HBr adsorbed on the (010) surface of ScSi with mixed Sc/Si termination (lattice parameters c < a < b)
functional: detailed balance with unit sticking on optB88-vdW//rev-vdW-DF2
remark: the same calculation in rev-vdW-DF2 missed its lab check on binding energies; some starts fell apart, so it may be short-lived
log10 of the desorption rate constant in s⁻¹ (200 °C): 9.5
log10 of the desorption rate constant in s⁻¹ (300 °C): 10.3
log10 of the desorption rate constant in s⁻¹ (400 °C): 10.9

Al(CH3)F2/Rh(100)
functional: detailed balance with unit sticking on rev-vdW-DF2
remark: this method missed its lab check on binding energies; some starts fell apart, so it may be short-lived
log10 of the desorption rate constant in s⁻¹ (200 °C): 4.0
log10 of the desorption rate constant in s⁻¹ (300 °C): 6.1
log10 of the desorption rate constant in s⁻¹ (400 °C): 7.5